DFT results

When the MgW$_4$Ir$_5$ (110) surface (P4/mmm, #123) (7.9 Å thin film) is calculated with HISS (remark: doubtful: it includes the strain energy of another functional's geometry), the surface energy is 3.58 J/m^2.